Calculated properties

* ordered Cd₀.₇₅Zn₀.₂₅O [P4̄3m, cubic], -1% (110) biaxial strain: PBEsol (remark: without LO-TO splitting) top zone-centre optical mode 498 cm^-1
* RePd₂PtO₆ [Cmmm, orthorhombic]: HSE06 (remark: doubtful: it relaxed to a cell whose proportions differ from the given one's by over 8%) E_f -0.46 eV per atom
* TiTaNi₂Si₂ [Amm2, orthorhombic]: HSE06 calculated bandgap energy 0.00 eV
* InAlS₃ [Cmc2₁, orthorhombic]: LDA electron band mass 0.27 m₀
* Zn₂GeTe₄ [I4̄2m, tetragonal], under uniaxial strain of -0.75% in the [100] direction: HSE06 (remark: without LO-TO splitting) top zone-centre optical mode 233 cm^-1
* ScB₄N₅ [I4̄m2, tetragonal]: r2SCAN (remark: doubtful: the gap is so narrow that the bands may be crossed or inverted) calculated bandgap energy 0.03 eV
* YZrSnC [P3̄m1, trigonal]: PBEsol lowest ω_opt(Γ) (< 0 if imaginary) 57.06 cm^-1, c-axis resistivity due to electron-phonon scattering at 300 K 293.7 μΩ-cm
* K2TlIn3Br6 [C2]: PET-OMat-S (machine-learned potential) E_f -1.19 eV per atom
* ScHf₂NbO₈ [I4̄, tetragonal]: r2SCAN electron band mass 1.95 m₀
* WRh [Pmma, orthorhombic], +2.4% (010) biaxial strain: PET-OMat-S (machine-learned potential) (remark: without LO-TO splitting) top zone-centre optical mode 182 cm^-1
* Rb₂TiBr₄Cl₂ [I4/mmm, tetragonal]: r2SCAN average high-frequency dielectric constant 3.493, long-wavelength refractive index n∞ averaged over polarisation directions 1.869
* SnWS4 [P1]: rVV10 atomic volume 21.9 Å3/atom